Simulation summary

compound  case  method  remark  ⁶⁷Zn NMR quadrupolar coupling parameter C_Q [MHz]
amorphous InGaZnO4  Zn atom (bonded to 4 O and 1 H; to 5 O without the defect; 1.80 Å from the defect) at an O vacancy holding two H (charge 0; as two H on metals; the missing O was bonded to 2 In, 1 Ga and 1 Zn; nearest metals Ga at 2.1 Å, In at 2.2 Å, Zn at 2.3 Å, In at 2.5 Å and Zn at 3.2 Å)  LAK on r2SCAN geometries  such values missed their lab check; a learned potential made the glass; the sign means little, as η is near 1  -19.4